Simulation summary

compound, space group, method, result
ZnNi2Ge, P21, r²SCAN, formation energy from the elements -0.24 eV/atom
"MgO: MgO with 1 B, 1 C and 1 H added, and 1 O removed, in charge state +2, structure e5d638", -, PBEsol, energy relative to the initial configuration -2.22 eV